First-principles data

[DFT-r2SCAN] jacutingaite (HgPt2Se3): density = 10.65 g/cm³, energy above competing phases = -47 meV/atom, cohesive energy = 3.67 eV/atom, states at Fermi level = 0.12 per eV per atom; vs lab value: density 10.9 g/cm³ (jacutingaite, synthetic)